First-principles data

r2SCAN meta-GGA gives Cl at the (20-21)[1-210] symmetric tilt grain boundary in hcp Ru (substituting on the most open Ru site, one solute atom per 0.72 nm²) (remark: this method missed its lab check) a segregation energy from a substitutional site in bulk Ru (negative if bound) of -1.04 eV.

r2SCAN meta-GGA predicts that a Zn atom (bonded to 3 O at 1.82 to 1.97 Å) in non-crystalline In–Ga–Zn oxide with [In]:[Ga]:[Zn] = 1:3:2 (melt-quench model no. 8, without defects) (remark: such values missed their lab check; a learned potential made the glass) has a quadrupole coupling C_Q of ⁶⁷Zn of 46.1 MHz and a field-gradient asymmetry η of 0.80.

r²SCAN on r²SCAN+rVV10 geometries predicts that a C atom (bonded to 3 H and Si; one of 3 alike) of intact adsorbed SiMe3(NMe2) on bare (111)-oriented palladium surface (coverage = 0.95/nm2) has a Bader charge of C (ground state) of -0.79 e, a Bader charge of C (with the core hole, counting its charge) of -1.46 e, an adsorbate's gain of Bader electrons with the core hole (which overstates the charge transfer) of 0.38 and a range of the initial-state C 1s shifts over the like atoms (highest less lowest) of 0.10 eV.

DFT (PBEsol) gives a single W adatom on a single pseudomorphic layer of Rh on Cu(111) (remark: the added element's arrangement is assumed) a distance to the nearest Rh atom (at the easiest hop's saddle) of 2.28 Å, a height above the clean surface's outermost atom (at the easiest hop's saddle) of 1.90 Å, a Bader charge (at the easiest hop's saddle) of 0.76 e and a magnitude of its Hirshfeld spin moment (at the easiest hop's saddle) of 0.00 μB.

harmonic transition-state theory on optB88-vdW//rev-vdW-DF2 predicts that the reaction CoCl2* → CoCl* + Cl* on Co/Si-terminated CoSi(100) precovered with 15.4 H per nm² (1.17 nm² cell) (remark: the same calculation in rev-vdW-DF2 missed its lab check on clean surfaces' barriers; the barrier may be too high, as the path starts above the reactants' lowest state) has a log10 of the forward rate constant in s⁻¹ (200 °C) of 3.7, a log10 of the forward rate constant in s⁻¹ (300 °C) of 5.3, a log10 of the forward rate constant in s⁻¹ (400 °C) of 6.5 and a log10 of the reaction probability per collision from the gas (300 °C, if the layer doesn't block it) of 0.0.

scalar-relativistic r²SCAN predicts that a neutral Ta atom interacting with a neutral Pb atom in vacuum (screened-to-unscreened ratio of the internuclear potential, for the lowest state found) (remark: not checked against measurements; lacks spin-orbit coupling, which matters here) has a screening function (2 Å apart) of 7.35e-05, a screening function (2.2 Å apart) of -6.41e-06 and a screening function (2.4 Å apart) of -4.73e-05.

PBEsol on r²SCAN geometries gives the recoil ejection of HfF from the surface of amorphous HfO2 with 2 F substituted for each O at 2.5 per nm², from the bare surface (outward-normal kick to the whole HfF group, 2 Hf-O and 2 Hf-F bonds to the surface, Hf 1.83 Å below the highest atom, 1.19 nm² cell, 0 K) (remark: not checked against measurements; a learned potential made the glass) a frozen-atom removal energy (to take neutral HfF far away with every atom frozen) of 19.34 eV.

optB86b-vdW on r²SCAN geometries gives calcium diffusion via vacancies in niobium(IV) carbide (space group #225) (substitutional on the Nb site, paired with a Nb vacancy, chemical potentials limited by the elemental phases or spontaneous vacancy formation, competing compounds neglected) (remark: the same calculation in r2SCAN missed its lab check; diffusion in real samples may be far faster) an activation energy of diffusion with equilibrium vacancies (Nb-rich) of 8.69 eV and an activation energy of diffusion with equilibrium vacancies (C-rich) of 8.56 eV.